Simulation summary

EDIP (force field) gives 3C-silicon carbide (+0.5% biaxial strain in the (001) plane) an E_strained − E_unstrained of 0.699 meV/atom and a ⟨σ∥⟩ (tension positive) of 2.141 GPa.